Calculated properties

| Crystal | Space group | Case | Method | Remark | Result |
|---|---|---|---|---|---|
| Ge(100)-(2×1) with OH-Ge-Ge-H dimers, all oriented the same way along the row | - | reaction O-H* + SiH(NMe2)3 → O-SiH(NMe2)2* + HNMe2 (first ligand exchange), surface cell area 1.28 nm² | transition-state theory on HSE06-D3(BJ)//r²SCAN+rVV10 | r2SCAN+rVV10 missed its lab check on barriers | log10 k_ads→TS (k in s⁻¹) at 100 °C 2.3; log10 k_ads→TS (k in s⁻¹) at 200 °C 4.5; log10 k_ads→TS (k in s⁻¹) at 300 °C 5.9; log10 k_ads→TS (k in s⁻¹) at 400 °C 6.8 |
| alpha-gallia | R-3c, #167 | Rh on the Ga site | HSE06 hybrid DFT | - | 0–0 transition energy for electron capture starting from charge state +1 3.01 eV; relaxation energy E_rel (electron capture, initial charge +1) 0.83 eV; mean phonon energy ħω for electron capture at q = +1 76 meV; S (Huang–Rhys, lower bound) for e⁻ capture at q = +1 10.8; classical ΔEb for nonradiative electron capture at charge +1 1.45 eV; PL peak position for radiative electron capture by the +1 charge state 2.19 eV |
| CdTe | F-43m | in tension along [211], other stresses relaxed | r2SCAN meta-GGA | - | initial modulus of elasticity 40 GPa |
| isolated slab with 6 metal-atom layers built from bulk P42/nmc ZrO2 in the (101) orientation | - | indexed on a 3.6 × 3.6 × 5.2 Å cell, with 2 H2O taken up on each face, doped with 1 Si for Zr per 45 Å² cell, dopants in the outermost cation layer | r²SCAN on r²SCAN+rVV10 geometries | not checked against measurements; sensitive to the arrangement of H | vacuum-level step change ΔΔE_vac (doped minus undoped, dopant side minus opposite side) 0.09 eV |
| cobalt disilicide (CoSi2) | Fm-3m, #225 | cleavage through a sheet of C on Si sites in the (111) plane, fluorite structure, C sheet at 2.05 nm⁻², i.e. 1/4 per planar primitive cell, no net charge, cut through the 1.53 Å interlayer gap, Si outermost on both fracture faces, C present before cleaving | r2SCAN meta-GGA | r2SCAN probably overstates the clean faces' magnetism | Bader charge on C -1.05 e; shortest C-Co interatomic distance 1.96 angstrom; expansion perpendicular to the sheet -0.14 angstrom |
| the gas-phase abstraction ScBr3 + GeH3 → ScBr2 + GeH3Br | - | - | transition-state theory with Eckart tunneling on PBE0-D3(BJ)//ωB97X-D3(BJ) | not checked against measurements; in ωB97M-V at 300 °C it's limited by the products' separation, so only an upper bound; a lower saddle may exist; overstated, as the saddle lies below the reactants | log₁₀ of the second-order rate constant (cm³ molecule⁻¹ s⁻¹) in the infinite-pressure limit at 100 °C -20.6; log₁₀ of the second-order rate constant (cm³ molecule⁻¹ s⁻¹) in the infinite-pressure limit at 200 °C -18.3; log₁₀ of the second-order rate constant (cm³ molecule⁻¹ s⁻¹) in the infinite-pressure limit at 300 °C -16.7; log₁₀ of the second-order rate constant (cm³ molecule⁻¹ s⁻¹) in the infinite-pressure limit at 400 °C -15.6 |
| initially clean Al(110) with 8.9 O atoms added per nm² | - | recoil ejection of O from the surface, outermost surface O, 2-fold coordinated to Al, one run after a 11.0 eV kick straight out along the normal, lateral cell area 0.90 nm², 0 K | r²SCAN molecular dynamics | - | O kinetic energy perpendicular to the surface at 60.84 fs 0.74 eV; O kinetic energy perpendicular to the surface at 79.02 fs 0.52 eV |
| HfO2 (amorphous) | - | reaction Hf-O + H2S → Hf-SH + H-O of one molecule with one Hf-O bond, one 2.08 Å bond screened for low saddle-point and product energies, nearest neighbours 6 O for the attacked Hf and 3 Hf for the leaving O, whose remaining bonds lie 106° and 147° from this one | r²SCAN+rVV10 | not checked against measurements; a learned potential made the glass; other bonds change too; the search is unsure in glasses with a metal | energy of the molecular precursor state relative to the gas-phase molecule plus the empty glass 0.33 eV |
| corundum (aluminium oxide) | - | interstitial Cu atom, net magnetization 1 μB (q = +2), 0 μB (q = +1) | HSE06 hybrid DFT | - | generalized coordinate change ΔQ, charge states +2/+1 1.39 amu^½ Å; max. atomic displacement, +2/+1 0.13 angstrom |
| reaction HfCpNCl2* → HfNCl2* + (Cp)* on Hf/N-terminated HfN(100) | - | - | optB88-vdW//rev-vdW-DF2 | the same calculation in rev-vdW-DF2 missed its lab check; the saddle is mainly another motion than the bond's breaking | forward activation barrier from the adsorbed reactant 1.74 eV |
| hydroxylated monoclinic ZrO2(-111) surface (4.5 bridging OH/nm²) | - | Ru atom (bonded to 8 C) of intact adsorbed RuCpEt(CO)2, at a coverage of 0.75/nm² | r²SCAN ΔSCF on r²SCAN+rVV10 geometries | not checked against measurements; less sure for a transition metal in a compound | core-level Ru 3d5/2 binding-energy shift (relative to Ru bonded to 8 C in gaseous RuCpEt(CO)2) -0.18 eV; initial-state part of the Ru 3d5/2 shift (relative to Ru bonded to 8 C in gaseous RuCpEt(CO)2) 0.83 eV; final-state (screening) part of the Ru 3d5/2 shift (relative to Ru bonded to 8 C in gaseous RuCpEt(CO)2) -1.01 eV |
| Ni2Al3 | P-3m1, #164 | free-standing 0.4 nm thick (11-20) film, 2-monolayer film, J ∥ [0001], 300 K | RPBE on rescaled r²SCAN geometries | not checked against measurements | conductance per unit width in the ballistic limit 5.52 G₀/nm; Sharvin conductance per unit cross section GSh/A 1.05 ×10¹⁵ S/m²; ratio of ballistic conductance per cross-sectional area to that of the bulk 2.34; (σ/τ)/(σ/τ)_bulk at equal constant τ 1.64 |
| elementary step Si2H6(ads) + F(ads) → SiH3SiH2(ads) + HF(ads) on Si-terminated TaSi2(10-12) at a precoverage of 15.7 F nm⁻² | - | 1.53 nm² surface supercell | RPBE//rev-vdW-DF2 | the layer has a lower arrangement that the search missed; the surface itself rearranges; the layer rearranges into a lower form than its reference; the search may have missed a lower arrangement of the layer; may include a further rebuilding of the surface; it binds differently on the clean surface | difference in gas-referenced transition-state energy between the covered and clean surfaces (covered − clean) 1.19 eV |
| GaAs(110), with one OH on each top Ga and one H on each top As | - | band of the Ga-O stretch of OH bonded to Ga (4 modes per cell) at the reacting site before the step O-H* + SiMe3(NMe2) → O-SiMe3* + HNMe2, 1.4 nm² cell | DFT (PBEsol) | - | harmonic freq. (intensity-weighted avg.) 614 cm-1 |
| 4H-SiC | P63mc | P on Si's site next to a vacancy of C, on the hexagonal site of Si and the quasi-cubic site of C, net spin 1 μB at charge 0 and 0 μB at charge -1 | r2SCAN meta-GGA | - | generalized coordinate change ΔQ, charge states 0/-1 2.02 amu^½ Å; max. atomic displacement, 0/-1 0.29 angstrom |
| indium gallium oxide (amorphous, 1 In per 5 Ga) | - | Ga atom (neighbours O at 1.86, 1.86 and 1.87 Å; H at 1.55 Å; nearest metal Ga at 3.23 Å; 1.55 Å from the defect) at an O vacancy holding one H (charge +1; as H on metal; the missing O was bonded to 1 In and 2 Ga; nearest metals Ga at 1.7 Å, In at 2.2 Å, Ga at 2.8 Å, Ga at 3.0 Å and Ga at 3.3 Å) | r2SCAN meta-GGA | such values missed their lab check; a learned potential made the glass; includes a lasting rearrangement of the glass; the sign means little, as η is near 1 | ⁷¹Ga quadrupolar coupling constant C_Q -28.1 MHz; η (EFG) 0.94 |
| SiH2(NEt2)2 adsorbed on Si(111), with one Cl on each top Si atom | - | undissociated, 0.65 molecules/nm² | r²SCAN+rVV10 | the gap nearly closes, so it's sensitive to the cell and method | total Bader charge summed over the adsorbate atoms, net of nuclear charge 0.01 e; adsorption-induced change in vacuum level, ΔE_vac 0.24 eV |
| amorphous In-Ga-Zn oxide (In:Ga:Zn = 3:1:1) | - | O atom (bonded to 3 In and 1 Zn; 2.82 Å from the defect) at an O vacancy with one H 2.7 Å away (charge -1; as H on metal; the missing O was bonded to 4 In; the metals nearest to the vacant site are In at 1.9 Å, In at 2.3 Å, In at 2.6 Å, In at 2.7 Å and In at 2.8 Å) | HSE06 on r²SCAN geometries | such values missed their lab check; a learned potential made the glass; it may ionize in a larger cell; metals trap two of the electrons, and in HSE06 such forms are almost never as stable as charge +1 | ¹⁷O quadrupolar coupling constant C_Q -1.35 MHz |
| bare θ-TaN(0001), ending in Ta | - | Si atom (in C2H6Si; bonded to 2 C, and to 3 Ta of the surface) of reacted SiMe3Cl (split into C2H6Si (on Ta), CH3 (on Ta) and Cl (on Ta)), at a coverage of 1.12/nm² | RPBE ΔSCF on r²SCAN+rVV10 geometries | its lab check passed, but had no case like this; the surface is metastable, as it has a lower form; other products may be lower | Si 2p3/2 core-level binding energy (CLBE, Fermi-level reference, aligned to one measured peak) 99.40 eV |
| β-ZrF4(100) with one added ZrF4 unit | - | reaction Zr* + 4 F* + 2 CH3OH(g) → ZrF2(OCH3)2(g) + 2 HF(g) at the added Zr atom (originally bonded to 6 F), surface unit cell of 1.54 nm² | r²SCAN+rVV10 | this method missed its lab check on which materials etch | ΔE_rxn per atom removed (overall reaction) 2.87 eV |
| uncovered (110) surface of SnO2 in the rutile structure | - | ligand transfer O* + COCl2 → O-COCl* + Cl*, which hands Cl to a top Sn atom (originally bonded to 5 O), surface unit cell of 1.29 nm² | rev-vdW-DF2//r²SCAN+rVV10 | not checked against measurements; sensitive to the slab's thickness | pre-reaction adsorption energy, negative for a bound state -0.90 eV; E(product) − E(separated reactants) -2.44 eV; best-site reaction energy, ΔEr, with the separated reactants as the zero of energy -2.52 eV |
| product complex of the gas-phase protolysis Ru(Me-amd)2(CO)2 + H2O2 → Ru(Me-amd)(OOH)(CO)2 + HMe-amd | - | singlet; HMe-amd: N,N'-dimethylacetamidine, Me-amd: N,N'-dimethylacetamidinate | ωB97X-D3(BJ) | - | entropy difference ΔS vs. free reactants (298 K, 1 bar) -187.2 J/(mol K); overall charge on the first reactant's atoms by Hirshfeld (stockholder) partitioning 0.22 e |
| HI(ad) on an Ir(111) slab preloaded with 3.1 acac ligands per nm² | - | 1.61 nm² cell, acac: acetylacetonate | RPBE//rev-vdW-DF2 | the same calculation in rev-vdW-DF2 missed its lab check on clean surfaces; the layer has a lower arrangement that the search missed; the search may have missed a lower arrangement of the layer | adsorption energy E_ads (negative = bound) 0.15 eV |
| a single Hf adatom at a B step (with a triangular microfacet) of Rh(111) | - | - | RPBE | - | energy change for attachment to the step from the lower terrace, relative to the terrace site -0.754 eV |
| amorphous phase of In-Ga-Zn-O with 2:3:1 cation stoichiometry | - | O atom (bonded to 3 In and 1 Zn; to 3 In without the defect; 3.28 Å from the defect) at interstitial H (charge +1; as a hydroxyl; nearest metals Ga at 2.5 Å, In at 2.6 Å, Zn at 2.7 Å, In at 2.8 Å and Ga at 2.8 Å) | r2SCAN meta-GGA | such values missed their lab check; a learned potential made the glass | ¹⁷O quadrupolar coupling constant C_Q 1.35 MHz; η (EFG) 0.67 |
| clean (110) surface of tantalum | - | reacted SiH2Cl2 (split into SiH (on Ta), H (on Ta) and 2 × Cl (on Ta)), at a coverage of 0.81/nm² | r²SCAN on r²SCAN+rVV10 geometries | other products may be lower | electron work function (EWF) with adsorbate 4.68 eV |
| wurtzite aluminium nitride | - | Zn on the Al site neighboring a vacancy on the N sublattice, net magnetization 1 μB (q = -1), 0 μB (q = -2) | r²SCAN + one-dimensional multiphonon theory with HSE06 coupling | a lower electronic state was found; one charge would lose its carrier to a band; such values missed their lab check badly, and real capture can be far faster | direct multiphonon electron capture cross-section at 300 K, charge state -1 3.1e-21 cm² |
| SiO2/Si(001) system with nitrogen incorporation | - | O atom (bonded to 1 P at 1.63 Å and 1 Si at 1.63 Å with an angle of 126°; bonded to the added P; 4.4 Å into the amorphous SiO2 from the other interface) at a Si dangling bond (backed by three O) with P in place of the Si (charge 0; 5.9 Å into the amorphous SiO2 from the interface) in a stack | HSE06 ΔSCF | atoms' shifts narrowly missed their lab check; one small model of the interface | defect-induced shift in the O 1s binding energy of the same atom 0.08 eV |
| molybdenum(IV) sulfide (MoS2) | - | recoiling Mo atom, 2H, 6-fold S-coordinated PKA, 150 atoms, T = 0 K, r2SCAN+rVV10 lattice constants, PKA direction [-1 0.73 0.27 -0.02] at 55° to a bond, impact parameter 0.8 Å on the Mo atom 3.1 Å ahead, one run, E_PKA = 42.8 eV | r2SCAN meta-GGA | not checked against measurements; run without spin, though a magnetic state lies lower | E_stored (relaxed defect configuration) 9.20 eV |
| amorphous phase of In-Ga-Zn-O with 1:4:1 cation stoichiometry | - | O atom (bonded to 3 Ga; 3.11 Å from the defect) at interstitial H (charge +1; as a hydroxyl; nearest metals Ga at 2.2 Å, Zn at 2.4 Å, Ga at 2.7 Å, In at 2.8 Å and In at 2.9 Å) | HSE06 on r²SCAN geometries | such values missed their lab check; a learned potential made the glass | ¹⁷O quadrupolar coupling constant C_Q 6.10 MHz |
| reaction Mo(CH2CHCH2)Cp(CO)* → MoCp(CO)* + CH2CHCH2* on Mo(321) | - | - | harmonic transition-state theory on r²SCAN+rVV10//rev-vdW-DF2 | the same calculation in rev-vdW-DF2 missed its lab check on barriers; an adsorbate's ring lies on the surface, and has nearly left its metal | lg(k_fwd/s⁻¹) at 200 °C 7.9; lg(k_fwd/s⁻¹) at 300 °C 8.9; lg(k_fwd/s⁻¹) at 400 °C 9.6 |
| perovskite BaTiO3:Sr,Hf (2 Sr_Ba + 2 Hf_Ti per 8 f.u.) | - | Cm (No. 8), one SQS, σij = 0 | DFT (PBEsol) | not checked against measurements | lowest optical phonon frequency ω(Γ) for the 40-atom cell with no LO-TO correction 60 cm-1; maximum optical phonon frequency at Γ (40-atom cell, LO–TO splitting neglected) 847 cm-1 |